DFT results

Crystal & Symmetry & System & Functional & Result \\
\hline
thallium yttrium telluride (TlYTe4) & P4/nbm & - & DFT-HSE06 & calculated bandgap energy 0.54 eV \\
Pb16Ti15GeO48 & I4/mmm & - & r2SCANh & crystallographic density Dx 8.41 g/cm³; signed distance to the hull of all other phases (positive above) 38 meV/atom \\
barium tantalum oxide (Ba2Ta5O9) & P4/mmm & - & DFT-r2SCAN & elongation of the Wulff shape 1; flatness of the minimum-surface-energy crystal shape 1.22; percentage area of the main crystallographic form in the equilibrium habit 31 %; Wulff-shape surface energy Σγ_hkl A_hkl/ΣA_hkl 1.44 J/m2; formation energy at a particle size of 5 nm -2.672 eV atom⁻¹; particle sphericity from the Wulff construction 0.90 \\
strontium vanadium oxide (Sr16V12O39) & P1 & - & r2SCAN+U & cell volume per atom 12.5 Å^3/atom \\
intermetallic LiMgPd2 (331) surface & Fm-3m & - & DFT-r2SCAN & E_vac − EF 3.76 eV \\
Zr2PtSi2 & C2/m & - & DFT-r2SCAN & cell volume per atom 17.1 Å^3/atom \\
Zr3C2N & P-3m1 & Si(i) defect & DFT-r2SCAN & interstitial silicon binding energy -6.23 eV; lattice volume expansion due to a single silicon interstitial 15.4 Å³; M_tot(host cell + one Si atom) − M_tot(host cell) 0.00 μ_B \\
manganese iron boride (MnFeB2) & Amm2 & - & DFT-r2SCAN & elongation of the Wulff shape 1.076; flatness of the minimum-surface-energy crystal shape 1.02; percentage area of the main crystallographic form in the equilibrium habit 62 %; Wulff-shape surface energy Σγ_hkl A_hkl/ΣA_hkl 2.45 J/m2; formation energy at a particle size of 5 nm -0.220 eV atom⁻¹; particle sphericity from the Wulff construction 0.91 \\
Sr3Sb2O8 & R-3m & - & DFT-r2SCAN & ε∞ (r2SCAN) 3.36 \\
intermetallic Ti3CuGa2 & Cmmm & - & DFT-r2SCAN & bulk modulus 126 GPa \\
HgS2O7 & P21/c & - & DFT-r2SCAN & formation energy -1.15 eV atom⁻¹ \\
α-Ga2O3 & - & - & PBE0 & net magnetization 0.00 μB/atom \\